HfCl4 adsorbed on a full inhibitor layer of tris(dimethylamino)(methyl)silane (bound by SiMe(NMe2)3 + H* → SiC5H15N2* + C2H7N; 1.4 per nm²) on OH-terminated amorphous SiO2 (4.1 OH nm⁻²) (1.45 nm² supercell) was studied in transition-state theory on optB88-vdW//r2SCAN+rVV10 (remark: not checked against measurements; one patch of a glass that a learned potential made; the slab has a lower form; with estimated vibrations), where its activation energy of non-dissociative desorption at 250 °C (Arrhenius) equals 0.86 eV, its decadic logarithm of the molecular desorption rate constant in s⁻¹ at 150 °C equals 7.0, its decadic logarithm of the molecular desorption rate constant in s⁻¹ at 250 °C equals 9.0 and its decadic logarithm of the molecular desorption rate constant in s⁻¹ at 350 °C equals 10.3.